Computed values

| Formula | Case | Theory | Remark | Result |
|---|---|---|---|---|
| gaseous Zr(MeCp)2(OMe) | name: methoxobis(methylcyclopentadienyl)zirconium | B2GP-PLYP-D3(BJ)//ωB97X-D3(BJ) | not checked against measurements | IE_v 5.40 eV; adiabatic IP 5.34 eV |
| gaseous Hf(OH)2 | name: dihydroxohafnium | r²SCAN-D4//ωB97X-D3(BJ) | not checked against measurements | IE_v 6.65 eV; adiabatic IP 6.10 eV; electron affinity (adiabatic) 0.48 eV; first VDE of the corresponding monoanion 0.76 eV |
| gaseous BMeBr | name: bromo(methyl)boron | CCSD(T)//ωB97X-D3(BJ) | not checked against measurements | IE_v 7.91 eV; EA (vertical) 0.41 eV; electron affinity (adiabatic) 0.89 eV; first VDE of the corresponding monoanion 1.54 eV |
| gaseous NbF2Cl2 | name: dichlorodifluoroniobium | B2GP-PLYP-D3(BJ)//ωB97X-D3(BJ) | not checked against measurements | IE_v 8.27 eV; adiabatic IP 7.94 eV; EA (vertical) 1.22 eV |